DFT results

compound, space group, case, theory, remark, isotropic ¹⁷O hyperfine coupling a [MHz], axial ¹⁷O hyperfine coupling b (A∥ = a + 2b) [MHz], quadrupole coupling eQVzz/h of ¹⁷O [MHz], net spin on the atom (in its Voronoi cell) [electrons]
monoclinic hafnium oxide, "P21/c, no. 14", "substitutional Mo impurity at the Hf site, charge -1, spin 3/2, about C1 symmetry, nucleus: O with 2 Hf at 2.00 to 2.11 Å and 1 Mo at 2.02 Å, 2.02 Å from the atom with the most spin", DD-PBE0 on HSE06 geometries, -, 1.20, 1.86, -1.48, 0.092
alpha-quartz SiO2, P3221, "interstitial H, charge 0, spin 1/2, about C2 symmetry, nucleus: O with 2 Si at 1.61 to 1.62 Å, 2.42 Å from the atom with the most spin, mean of 2 alike", DD-PBE0 on HSE06 geometries, this charge is never the stable one, -9.92, -4.65, -5.56, 0.023